At the rMS-RPBEl level, Cl$_{Se}$ (site 2 of 4) in MoWTa$_{2}$Se$_{8}$ (P$\bar{6}$m2, #187) (1 in 32) (remark: doubtful: it includes the strain energy of another functional's geometry) shows a substitution energy of 1.09 eV.